Simulation summary

We ran DFT (LDA) on Hg4S3Te (Amm2) and found that its average volume per atom is 27 Å3/atom.